First-principles data

When Hg$_3$CsF$_9$ (P6/mmm) is calculated with DFT-r2SCAN, the plasma frequency is 2.83 eV, the rms Fermi velocity is 4.38 ×10⁵ m/s, the resistivity times mean free path is 27.5 ×10⁻¹⁶ Ω m², the lowest plasma frequency is 2.42 eV, the highest plasma frequency is 3.49 eV and the resistivity times mean free path along best axis is 19.7 ×10⁻¹⁶ Ω m².